Relaxed structures from a DFT study of OH adsorbed on Mo(110) precovered with 3.6 PF3 per nm²

They can include metastable forms and reference structures, such as a clean host or a free molecule. Learned potentials proposed many of the starting structures, and made any amorphous part.

A slab (F12HMo64OP4), relaxed in rev-vdW-DF2 with the first 32 atoms held:
82
Lattice="10.9074 0 0 -3.6358 10.2836 0 0 0 22.5" pbc="T T F"
Mo 0 0 6
Mo 2.727 0 6
Mo 5.454 0 6
Mo 8.181 0 6
Mo -0.909 2.571 6
Mo 1.818 2.571 6
Mo 4.545 2.571 6
Mo 7.272 2.571 6
Mo -1.818 5.142 6
Mo 0.909 5.142 6
Mo 3.636 5.142 6
Mo 6.363 5.142 6
Mo -2.727 7.713 6
Mo 0 7.713 6
Mo 2.727 7.713 6
Mo 5.454 7.713 6
Mo 0.909 1.285 8.226
Mo 3.636 1.285 8.226
Mo 6.363 1.285 8.226
Mo 9.089 1.285 8.226
Mo 0 3.856 8.226
Mo 2.727 3.856 8.226
Mo 5.454 3.856 8.226
Mo 8.181 3.856 8.226
Mo -0.909 6.427 8.226
Mo 1.818 6.427 8.226
Mo 4.545 6.427 8.226
Mo 7.272 6.427 8.226
Mo -1.818 8.998 8.226
Mo 0.909 8.998 8.226
Mo 3.636 8.998 8.226
Mo 6.363 8.998 8.226
Mo 4.553 2.579 10.443
Mo 7.256 2.552 10.44
Mo 0.903 5.125 10.442
Mo 2.722 7.734 10.437
Mo 5.451 7.692 10.445
Mo -0.908 10.262 10.449
Mo 0.015 0.012 10.453
Mo 1.837 2.564 10.47
Mo 9.995 2.566 10.464
Mo 3.637 5.139 10.497
Mo 6.373 5.142 10.497
Mo -1.813 5.165 10.459
Mo -2.72 7.723 10.466
Mo 0.003 7.713 10.482
Mo 1.807 10.283 10.481
Mo 4.548 10.282 10.476
Mo 0.896 1.301 12.586
Mo 3.666 1.304 12.648
Mo 9.098 1.294 12.627
Mo 6.376 1.355 12.62
Mo 0.048 3.847 12.593
Mo 5.559 3.844 12.63
Mo 2.687 3.882 12.647
Mo -0.947 6.416 12.633
Mo 4.472 6.507 12.627
Mo -1.788 8.987 12.616
Mo 0.92 9.024 12.645
Mo 3.664 8.998 12.604
Mo 6.364 9.029 12.646
Mo 8.3 3.846 12.687
Mo 7.262 6.378 12.65
Mo 1.859 6.46 12.66
O 5.706 5.547 14.038
P 8.885 4.571 14.817
P 3.442 1.986 14.866
P 1.899 7.17 14.889
P 7.087 8.96 14.858
H 5.74 5.619 15.013
F 3.021 3.567 15.125
F -1.307 6.05 15.064
F -2.202 8.899 15.138
F 1.038 8.475 15.34
F 3.246 7.655 15.609
F -0.991 3.802 15.761
F 2.357 1.399 15.863
F 4.644 2.02 15.905
F 6.734 7.761 15.855
F 6.822 10.13 15.895
F 7.791 4.807 15.973
F 1.409 6.237 16.071

A slab (F12HMo64OP4), relaxed in rev-vdW-DF2 with the first 32 atoms held:
82
Lattice="10.9074 0 0 -3.6358 10.2836 0 0 0 22.5" pbc="T T F"
Mo 0 0 6
Mo 2.727 0 6
Mo 5.454 0 6
Mo 8.181 0 6
Mo -0.909 2.571 6
Mo 1.818 2.571 6
Mo 4.545 2.571 6
Mo 7.272 2.571 6
Mo -1.818 5.142 6
Mo 0.909 5.142 6
Mo 3.636 5.142 6
Mo 6.363 5.142 6
Mo -2.727 7.713 6
Mo 0 7.713 6
Mo 2.727 7.713 6
Mo 5.454 7.713 6
Mo 0.909 1.285 8.226
Mo 3.636 1.285 8.226
Mo 6.363 1.285 8.226
Mo 9.089 1.285 8.226
Mo 0 3.856 8.226
Mo 2.727 3.856 8.226
Mo 5.454 3.856 8.226
Mo 8.181 3.856 8.226
Mo -0.909 6.427 8.226
Mo 1.818 6.427 8.226
Mo 4.545 6.427 8.226
Mo 7.272 6.427 8.226
Mo -1.818 8.998 8.226
Mo 0.909 8.998 8.226
Mo 3.636 8.998 8.226
Mo 6.363 8.998 8.226
Mo 0.016 0.005 10.448
Mo 1.817 2.553 10.449
Mo -1.812 5.16 10.444
Mo 3.653 5.153 10.448
Mo -0.016 7.701 10.445
Mo 5.462 0.019 10.455
Mo 4.534 2.555 10.465
Mo 7.262 2.564 10.462
Mo 9.994 2.577 10.466
Mo 0.921 5.135 10.478
Mo 6.377 5.132 10.501
Mo -2.722 7.728 10.466
Mo 2.703 7.729 10.46
Mo 5.446 7.697 10.452
Mo -0.891 10.269 10.494
Mo 4.548 10.274 10.483
Mo 0.894 1.3 12.569
Mo 3.651 1.281 12.644
Mo 6.341 1.34 12.626
Mo 9.12 1.272 12.614
Mo 0.004 3.854 12.617
Mo -0.979 6.404 12.588
Mo 1.841 6.4 12.627
Mo 4.448 6.49 12.604
Mo 3.675 8.971 12.643
Mo 2.705 3.839 12.651
Mo 8.239 3.75 12.71
Mo 5.509 3.88 12.655
Mo 7.295 6.347 12.65
Mo -1.798 8.969 12.65
Mo 0.913 8.988 12.654
Mo 6.376 9.029 12.655
O 5.729 5.602 14.02
P 7.707 2.959 14.832
P 1.617 8.619 14.847
P 2.916 3.202 14.882
P 7.071 8.996 14.881
H 5.708 5.587 14.998
F 6.677 1.669 15.053
F 3.523 1.721 15.224
F -2.226 8.984 15.201
F 3.167 8.961 15.235
F 1.636 7.152 15.504
F 8.796 2.392 15.847
F 1.671 3.059 15.857
F 6.954 3.857 15.937
F 3.858 3.982 15.907
F 6.731 7.785 15.867
F 6.752 10.157 15.911
F 0.987 9.353 16.099

A slab (F12HMo64OP4), relaxed in rev-vdW-DF2 with the first 32 atoms held:
82
Lattice="10.9074 0 0 -3.6358 10.2836 0 0 0 22.5" pbc="T T F"
Mo 0 0 6
Mo 2.727 0 6
Mo 5.454 0 6
Mo 8.181 0 6
Mo -0.909 2.571 6
Mo 1.818 2.571 6
Mo 4.545 2.571 6
Mo 7.272 2.571 6
Mo -1.818 5.142 6
Mo 0.909 5.142 6
Mo 3.636 5.142 6
Mo 6.363 5.142 6
Mo -2.727 7.713 6
Mo 0 7.713 6
Mo 2.727 7.713 6
Mo 5.454 7.713 6
Mo 0.909 1.285 8.226
Mo 3.636 1.285 8.226
Mo 6.363 1.285 8.226
Mo 9.089 1.285 8.226
Mo 0 3.856 8.226
Mo 2.727 3.856 8.226
Mo 5.454 3.856 8.226
Mo 8.181 3.856 8.226
Mo -0.909 6.427 8.226
Mo 1.818 6.427 8.226
Mo 4.545 6.427 8.226
Mo 7.272 6.427 8.226
Mo -1.818 8.998 8.226
Mo 0.909 8.998 8.226
Mo 3.636 8.998 8.226
Mo 6.363 8.998 8.226
Mo 0.013 0.008 10.447
Mo 1.814 2.551 10.43
Mo 7.256 2.563 10.445
Mo -0.016 7.704 10.443
Mo 5.451 7.693 10.447
Mo 5.462 0.013 10.458
Mo 8.183 -0.001 10.48
Mo 4.541 2.56 10.472
Mo 9.987 2.573 10.466
Mo 0.914 5.144 10.475
Mo 3.654 5.148 10.454
Mo 6.378 5.13 10.505
Mo -1.813 5.156 10.46
Mo -2.716 7.727 10.472
Mo 2.705 7.721 10.462
Mo -0.895 10.269 10.484
Mo 0.915 1.294 12.577
Mo 3.622 1.31 12.617
Mo 6.357 1.347 12.648
Mo 9.109 1.291 12.603
Mo 0.028 3.838 12.601
Mo -0.932 6.436 12.636
Mo 1.843 6.431 12.611
Mo 4.463 6.499 12.614
Mo -1.796 8.99 12.627
Mo 3.671 8.958 12.621
Mo 2.718 3.84 12.652
Mo 5.532 3.846 12.659
Mo 8.304 3.852 12.705
Mo 7.277 6.371 12.651
Mo 6.359 9.029 12.657
Mo 0.98 9.054 12.676
O 5.732 5.576 14.02
P 8.895 4.606 14.826
P 1.408 9.911 14.798
P 7.053 9.028 14.886
F 6.225 0.79 15.022
P 2.555 3.993 14.999
H 5.745 5.588 14.998
F -1.156 6.019 15.043
F -2.252 8.944 15.207
F 3.966 0.438 15.662
F 1.781 5.202 15.695
F -1.093 3.775 15.829
F 1.907 2.83 15.856
F 3.889 4.146 15.872
F 7.802 4.997 15.942
F 6.642 7.875 15.909
F 6.784 10.246 15.868
F 1.925 9.012 16.006

A slab (F12HMo64OP4), relaxed in rev-vdW-DF2 with the first 32 atoms held:
82
Lattice="10.9074 0 0 -3.6358 10.2836 0 0 0 22.5" pbc="T T F"
Mo 0 0 6
Mo 2.727 0 6
Mo 5.454 0 6
Mo 8.181 0 6
Mo -0.909 2.571 6
Mo 1.818 2.571 6
Mo 4.545 2.571 6
Mo 7.272 2.571 6
Mo -1.818 5.142 6
Mo 0.909 5.142 6
Mo 3.636 5.142 6
Mo 6.363 5.142 6
Mo -2.727 7.713 6
Mo 0 7.713 6
Mo 2.727 7.713 6
Mo 5.454 7.713 6
Mo 0.909 1.285 8.226
Mo 3.636 1.285 8.226
Mo 6.363 1.285 8.226
Mo 9.089 1.285 8.226
Mo 0 3.856 8.226
Mo 2.727 3.856 8.226
Mo 5.454 3.856 8.226
Mo 8.181 3.856 8.226
Mo -0.909 6.427 8.226
Mo 1.818 6.427 8.226
Mo 4.545 6.427 8.226
Mo 7.272 6.427 8.226
Mo -1.818 8.998 8.226
Mo 0.909 8.998 8.226
Mo 3.636 8.998 8.226
Mo 6.363 8.998 8.226
Mo -0.893 2.589 10.45
Mo 4.547 2.586 10.449
Mo 6.349 5.134 10.45
Mo -2.727 7.735 10.448
Mo -0.005 7.694 10.428
Mo 5.454 0.02 10.461
Mo 10.898 0.005 10.502
Mo 1.833 2.58 10.466
Mo 7.278 2.568 10.462
Mo 0.915 5.139 10.476
Mo 3.625 5.147 10.479
Mo 9.083 5.151 10.47
Mo 2.716 7.715 10.484
Mo 5.445 7.7 10.465
Mo -0.92 10.266 10.468
Mo 4.541 10.259 10.451
Mo 6.338 1.306 12.61
Mo 0.015 3.807 12.593
Mo 5.471 3.843 12.573
Mo 2.701 3.87 12.643
Mo 8.165 3.874 12.628
Mo 1.802 6.419 12.61
Mo 4.518 6.436 12.625
Mo -0.939 6.45 12.601
Mo -1.734 8.925 12.631
Mo 3.711 9.013 12.624
Mo 6.355 9.063 12.648
Mo 0.83 1.29 12.663
Mo 3.653 1.323 12.662
Mo 9.009 1.367 12.669
Mo 7.27 6.395 12.655
Mo 0.889 8.999 12.68
O -3.013 9.848 14.032
P 1.692 8.571 14.828
P 3.357 1.99 14.878
P 6.539 6.404 14.865
P 8.925 1.629 15.006
H -3.013 9.831 15.011
F 2.801 3.513 15.167
F 4.918 6.426 15.152
F 3.252 8.908 15.188
F 1.735 7.085 15.443
F 9.412 2.973 15.711
F 7.536 1.513 15.772
F 2.327 1.285 15.874
F 4.555 2.108 15.909
F 6.82 5.218 15.882
F 6.867 7.592 15.882
F 9.728 0.64 15.981
F 1.097 9.262 16.126

A slab (F12HMo64OP4), relaxed in rev-vdW-DF2 with the first 32 atoms held:
82
Lattice="10.9074 0 0 -3.6358 10.2836 0 0 0 22.5" pbc="T T F"
Mo 0 0 6
Mo 2.727 0 6
Mo 5.454 0 6
Mo 8.181 0 6
Mo -0.909 2.571 6
Mo 1.818 2.571 6
Mo 4.545 2.571 6
Mo 7.272 2.571 6
Mo -1.818 5.142 6
Mo 0.909 5.142 6
Mo 3.636 5.142 6
Mo 6.363 5.142 6
Mo -2.727 7.713 6
Mo 0 7.713 6
Mo 2.727 7.713 6
Mo 5.454 7.713 6
Mo 0.909 1.285 8.226
Mo 3.636 1.285 8.226
Mo 6.363 1.285 8.226
Mo 9.089 1.285 8.226
Mo 0 3.856 8.226
Mo 2.727 3.856 8.226
Mo 5.454 3.856 8.226
Mo 8.181 3.856 8.226
Mo -0.909 6.427 8.226
Mo 1.818 6.427 8.226
Mo 4.545 6.427 8.226
Mo 7.272 6.427 8.226
Mo -1.818 8.998 8.226
Mo 0.909 8.998 8.226
Mo 3.636 8.998 8.226
Mo 6.363 8.998 8.226
Mo -0.905 2.595 10.449
Mo 1.815 2.55 10.425
Mo 3.644 5.155 10.449
Mo -2.712 7.731 10.443
Mo -0.015 7.711 10.426
Mo 5.462 0.013 10.459
Mo 10.904 0.005 10.473
Mo 4.538 2.573 10.481
Mo 7.267 2.562 10.466
Mo 0.905 5.145 10.494
Mo 6.361 5.113 10.451
Mo 9.082 5.144 10.5
Mo 2.711 7.721 10.473
Mo 5.456 7.713 10.466
Mo -0.899 10.28 10.482
Mo 4.532 10.272 10.453
Mo 0.885 1.317 12.6
Mo 3.629 1.274 12.613
Mo 6.337 1.304 12.615
Mo 0.082 3.787 12.637
Mo 5.529 3.857 12.636
Mo 1.828 6.421 12.602
Mo 4.507 6.439 12.591
Mo -1.798 8.948 12.615
Mo 3.655 8.982 12.619
Mo 6.358 9.019 12.617
Mo 9.095 1.264 12.657
Mo 2.711 3.874 12.665
Mo 8.174 3.909 12.654
Mo -0.985 6.456 12.653
Mo 7.193 6.498 12.656
Mo 0.885 8.996 12.666
O -1.183 4.744 14.032
P 8.477 1.394 14.907
P 3.471 3.64 14.857
P 1.544 8.662 14.881
H -1.226 4.664 15.006
P 6.992 6.769 14.982
F 5.088 3.787 15.135
F 3.136 8.741 15.229
F 6.894 1.389 15.285
F 3.32 2.291 15.691
F 5.571 6.651 15.695
F 1.299 7.283 15.65
F 7.442 8.115 15.707
F 8.835 2.652 15.833
F 8.888 0.291 15.968
F 3.047 4.621 16.027
F 7.759 5.781 15.984
F 1.088 9.608 16.066
